rev-vdW-DF2//r²SCAN+rVV10 run on H/Si(110) (1 H on each first-layer Si), reaction Si-H* + MoO2Cl2 → Si-Cl* + MoHO2Cl, surface cell area 1.25 nm² (remark: r2SCAN+rVV10 missed its lab check on barriers) finished: activation barrier relative to the adsorbed state = 1.27 eV, ETS relative to the separated reactants = 0.94 eV
ωB97M-V//r²SCAN+rVV10 run on OH-terminated α-cristobalite SiO2(101), 4.9 single SiOH/nm², reaction O-H* + VO(OiPr)3 → O-VO(OiPr)2* + iPrOH (first ligand exchange), 1.63 nm² supercell (remark: r2SCAN+rVV10 missed its lab check on barriers) finished: Ea from the adsorbed state = 0.84 eV, ETS relative to separated reactants = -0.59 eV, ΔE‡_rev (adsorbed products) = 0.17 eV, overall activation energy, largest rise from any state to a later one, with desorption included = 0.84 eV
r²SCAN+rVV10 run on H-terminated Si(001)-(2×1) apart from the reaction site, with one Ge atom in the nearest equivalent top-layer site not bonded to the reaction site, reaction Cl* + H* → HCl(g) (recombinative desorption) at neighbouring atoms of two dimers in one row (Si-Cl and Si-H), 2.36 nm² supercell (remark: this method missed its lab check on barriers; a lower path may exist; the saddle may be that of another motion) finished: forward activation energy = 3.16 eV, ΔE‡_rev (adsorbed products) = 0.04 eV, overall activation energy, largest rise from any state to a later one, with desorption included = 3.16 eV
HSE06-D3(BJ)//r²SCAN+rVV10 run on amorphous Al2O3 with 7.2 OH per nm², reaction OH* + iPrOH → OiPr* + H2O (iPrOH = isopropanol), 1.11 nm² cell (remark: r2SCAN+rVV10 missed its lab check on barriers; one patch of a glass that a learned potential made; the slab has a lower form) finished: activation barrier relative to the adsorbed state = 1.02 eV, ETS relative to the separated reactants = -0.17 eV
HSE06-D3(BJ)//r²SCAN+rVV10 run on β-Si3N4(0001) surface with 6.0 NH2 groups and 6.0 NH groups per nm², etch step (*N)2SiF2 + COF2(g) → (*N)SiF3 + *N(COF) (COF2 breaking the Si-N back bond; once the site has reacted with 1 HF; the site also has a dative bond to *NH2), cell area 1.50 nm² (remark: r2SCAN+rVV10 missed its lab check on barriers) finished: Ea (from the adsorbed state) = 1.42 eV, TS energy relative to isolated reactants = 1.03 eV, reverse barrier height = 0.88 eV